Ti₅Si₂Te (space group I4/mcm) | r²SCAN | per-atom electron population of the occupied Ti(3d) states: 3.1 | titanium 3d band centre (filled states only, Fermi level at zero): -1.42 eV | per-atom electron population of the occupied Si(3p) states: 3.1 | silicon 3p band centre (filled states only, Fermi level at zero): -3.18 eV | per-atom electron population of the occupied Te(5s) states: 1.6 | tellurium 5s band centre (filled states only, Fermi level at zero): -13.14 eV
MnGa2S4 (space group C2/c) | r²SCAN | per-atom electron population of the occupied Mn(3d) states: 5.3 | barycentre of the filled part of the Mn 3d band referenced to the valence band edge Ev: -2.84 eV | per-atom electron population of the occupied Ga(4s) states: 1.0 | barycentre of the filled part of the Ga 4s band referenced to the valence band edge Ev: -8.52 eV | per-atom electron population of the occupied Ga(4p) states: 1.7 | per-atom electron population of the occupied S(3p) states: 4.7